DFT results

Si (001) (2×1 phase, H-capped elsewhere), band of the bend of SiH bonded to Cl and two Si (mixed with the wag of SiH2 bonded to two Si; the lower in wavenumber of 2 such; one mode per cell) at the reacting site before the step Cl* + H* → HCl(g) (with one atom from each of two neighbouring top atoms that aren't dimerised (SiH-Cl and SiH-H); each site atom also has an outer H), A_cell = 2.4 nm² by DFT-PBEsol (remark: not checked against measurements) => absolute IR intensity A per cell (E-field perpendicular to the surface) 0.0 km/mol
α-cristobalite SiO2(101) with 4.9 NH2 per nm², band of the N-H stretch of weakly hydrogen-bonded NH2 bonded to Hf and Si (one mode per cell) at the reacting site after the step N-H* + Hf(NEtMe)4 → N-Hf(NEtMe)3* + HNEtMe, 1.6 nm² cell by r2SCAN+rVV10 (remark: not checked against measurements; one of several forms of this termination; the product may have lower forms) => absolute IR intensity A per cell (E-field perpendicular to the surface) 2.9 km/mol
hydroxylated α-Al2O3(0001), with 15.3 bridging OH per nm², band of the bend of CH bonded to two C and Hf (mixed with the C-C stretch of CH bonded to two C; the 3rd highest in wavenumber of 8 such; one mode per cell) at the reacting site after the step O-H* + Hf(MeCp)2Me(OMe) → O-Hf(MeCp)2(OMe)* + CH4, 1.4 nm² cell by r2SCAN+rVV10 (remark: not checked against measurements; the product may have lower forms) => absolute IR intensity A per cell (E-field perpendicular to the surface) 1.1 km/mol
β-Si3N4(0001) with 6.0 F and 6.0 NH per nm², band of the Si-F stretch of F bonded to Si (mixed with the motion of the slab's own bonds; 9 modes per cell), A_cell = 1.5 nm² by DFT-PBEsol (remark: not checked against measurements; rough, from few k-points) => total in-plane IR intensity per cell (both components added) 540 km/mol
hydroxylated monoclinic HfO₂(1̄11) with terminal and bridging OH densities of 2.3 and 2.3 nm⁻² respectively, band of the symmetric W-F stretch of F bonded to W (mixed with the bend of OH bonded to two Hf; one mode per cell) at the reacting site after the step O-H* + WF6 → O-WF5* + HF, A_cell = 1.3 nm² by rev-vdW-DF2 (remark: not checked against measurements; the product may have lower forms) => absolute IR intensity A per cell (E-field perpendicular to the surface) 45 km/mol
(101̄0) surface of AlN with one NH₂ group bonded to each outermost aluminum and one hydrogen atom to each outermost nitrogen, band of the Hf-Cl stretch of Cl bonded to Hf (one mode per cell) at the reacting site after the step N-H* + HfCl4 → N-HfCl3* + HCl, A_cell = 0.9 nm² by rev-vdW-DF2 (remark: not checked against measurements; the product may have lower forms; less sure, as it couples to atoms that were held) => absolute IR intensity A per cell (E-field perpendicular to the surface) 27 km/mol
clean Ru(0001) surface, band of the in-plane vibration of H bonded to three Ru (4 modes per cell) at the reacting site after the step H2 → H* + H* (H2 dissociates at a bond to H), A_cell = 1.0 nm² by rev-vdW-DF2 (remark: not checked against measurements; the product may have lower forms) => absolute IR intensity A per cell (E-field perpendicular to the surface) 0.0 km/mol
otherwise H-covered Ge(001)-2×1, with its top layer of Si, band of the scissor of SiH2 bonded to two Ge (one mode per cell) at the reacting site before the step Cl* + H* → HCl(g) (with both atoms from the first of two neighbouring top atoms that aren't dimerised (SiH-Cl and SiH-H); each site atom also has an outer H), 2.6 nm² cell by DFT-PBEsol (remark: not checked against measurements; rough, from few k-points) => total in-plane IR intensity per cell (both components added) 4.8 km/mol